DFT results

4H-SiC, substitutional Rh impurity at the C site, polytype 4H, cubic (k) C site, charge state +1, N_def = 1E20 cm^-3, direction-averaged, carrier scattering of phonons omitted / PBEsol (partly with r²SCAN force constants) + T-matrix and Boltzmann transport (remark: the same calculation in r2SCAN missed its lab check on dopants that give free carriers; the defect's scattering is probably a little low; from a small supercell, whose images affect the defect strongly) / lattice thermal conductivity at 300 K (free paths limited by boundaries to 20 nm) 22.6 W/(m K) / lattice thermal conductivity at 300 K (free paths limited by boundaries to 100 nm) 44.5 W/(m K) / lattice thermal conductivity at 300 K (free paths limited by boundaries to 1000 nm) 68.0 W/(m K)